Simulation summary

Formula & Symmetry & System & Functional & Remark & ²⁷Al Fermi contact coupling A$_{iso}$ [MHz] & ²⁷Al anisotropic hyperfine constant b (A∥ = a + 2b) [MHz] \\
\hline
wurtzite aluminium nitride & P6$_3$mc, #186 & (Hf$_{\mathrm{Al}}$–Zr$_{\mathrm{Al}}$) defect complex, charge -1, spin 1/2, about Cs symmetry, nucleus: Al with 4 N at 1.88 to 1.90 Å, 5.41 Å from the atom with the most spin, mean of 2 alike & PBEsol on HSE06 geometries & the isotropic part lacks core polarization & 7.60 & 0.45 \\